C16H12Cl4N2O2 [#15] by DFT-HSE06 → calculated bandgap 2.5 eV
BaZnAl2 [#166] by DFT-r2SCAN → calculated bandgap 0.0 eV
C11H19NO8 [#4] by DFT-HSE06 → calculated bandgap 4.7 eV
Na2FeF6 [#139] by DFT-HSE06 → calculated bandgap 1.8 eV